* the reaction Al(C2H5)2* + ScBr3* → Al(C2H5)2Br* + ScBr2* on Al/Sc-terminated Al3Sc(111): rev-vdW-DF2 scandium-bromine distance in the activated complex (bond being broken) 3.95 Å, r(Al···Br) of the newly forming bond in the transition structure 2.68 Å, ν‡ (magnitude of the imaginary frequency, fixed slab) 28 1/cm, net Bader charge of the adsorbate at the transition state -0.24 e, zero-point energy correction to the forward activation energy -0.03 eV